First-principles data

cubic Hg3O2Cl2 [I2_13, #199] / r2SCAN / formation energy: -0.5 eV/atom